Compound & Symmetry & lab value & Method & ion-clamped dielectric constant from the HSE06 hybrid functional \\
\hline
Gd$_2$Ti$_2$O$_7$ & Fd-3m & - & HSE06, on the structure from r²SCAN & 4.99 \\
GdAgO$_3$ & Pbcm & - & HSE06, on the structure from r²SCAN & 5.62 \\
La2Ti4O11 & P63 & - & HSE06, on the structure from r²SCAN & 5.64 \\
IrPS & P2$_1$3 & - & HSE06, on the structure from r²SCAN+rVV10 & 11.86 \\
γ-WO$_3$ & - & electronic permittivity = 5 (300 K) & HSE06, on the structure from r²SCAN+U & 4.99 \\
Sb$_2$S$_5$ & Ama2 & - & HSE06, on the structure from r²SCAN+rVV10 & 6.31 \\
BeCdZn$_2$P$_4$ & P2$_1$ & - & HSE06, on the structure from r²SCAN & 12.17 \\
ZrSi & F-43m & - & HSE06, on the structure from r²SCAN+rVV10 & 18.87 \\
ordered Sn$_{0.5}$Si$_{0.5}$Te & Cm & - & HSE06, on the structure from r²SCAN+rVV10 & 42.75 \\
KAsP$_2$O$_7$ & P-1 & - & HSE06, on the structure from r²SCAN & 2.43 \\
ordered Sn$_{0.5}$Si$_{0.5}$ & F-43m & - & HSE06, on the structure from r²SCAN+rVV10 & 13.66 \\
GdTaO$_3$ & P2$_1$ & - & HSE06, on the structure from r²SCAN & 6.32 \\